Simulation summary

formula & symmetry & method & remark & enthalpy of formation [eV per atom] & observed \\
\hline
CaSe3Sr2 & Cmcm & DFT-PBEsol & - & -1.94 & - \\
In2Te & C2/m & DFT-r2SCAN & doubtful: it includes the strain energy of another functional's geometry & -0.20 & In2Te (phase not stated): formation enthalpy -19.1 kcal/mol (298 K) \\
Mo5Ta3Ti & Cm & DFT-r2SCAN & - & -0.12 & - \\
CuPt4RhTi6 & I4/mmm & DFT-HSE06 & - & -0.79 & - \\
HfTiV2Ge2 & Cmcm & MACE-MPA-0 (machine-learned potential) & - & -0.57 & - \\
Hf2Ni & I4/mcm & MS2 & doubtful: it includes the strain energy of another functional's geometry & -0.32 & - \\
Ag2Se3STa2O14 & Pm & r2SCAN+D3(BJ) & - & -1.55 & - \\
CCr2Ga & R3m & DFT-r2SCAN & doubtful: it includes the strain energy of another functional's geometry & -0.01 & - \\
BaBr3CaCl4Cs4I & Amm2 & DFT-r2SCAN & - & -2.38 & - \\
MoNb2Si2 & P4/mbm & DFT-HSE06 & - & -0.65 & - \\
V6Cr5Al & Immm & mBEEF & doubtful: it includes the strain energy of another functional's geometry & -0.01 & - \\
Cd4MgSe2Te3 & Cm & DFT-HSE06 & - & -0.76 & - \\